Calculated properties

We ran rev-vdW-DF2//r²SCAN+rVV10 on the reaction O-H* + Hf(NMe2)4 → O-Hf(NMe2)3* + HNMe2 (Hf(NMe2)4 = tetrakis(dimethylamido)hafnium) at a full inhibitor layer of benzotriazole (bound by benzotriazole + OH* → C6H4N3* + H2O; 2.1 per nm²) on a-SiO2 slab with 4.1 surface OH per nm² (simulation cell cross-section 1.45 nm²) (remark: not checked against measurements; one patch of a glass that a learned potential made; the slab has a lower form) and found that its ΔETS (vs. separated reactants) is -0.06 eV, its activation energy from the adsorbed state is 0.72 eV, its reaction energy to the adsorbed products, relative to the separated reactants is -1.73 eV and its energy of the separated products relative to the separated reactants is -1.20 eV.